Computed values

Within r2SCAN+rVV10, a 5-layer stack of WSe2 in AbA CaC AbA BaB AcA stacking (stacking order: bottom → top, anions: uppercase) (remark: not checked against measurements) is found to have an interlayer binding energy per interface of 22.04 meV/Å², a potential step (top vacuum minus bottom vacuum) of -48.6 mV and an OOP 2D polarization (positive when pointing up) of -0.430 pC/m.
5-layer WS₂ with AbA BcB AbA CaC AbA stacking (stacking order: bottom → top, anions: uppercase) was studied in r2SCAN+rVV10 (remark: not checked against measurements), where its interlayer binding energy per interface equals 22.31 meV/Å².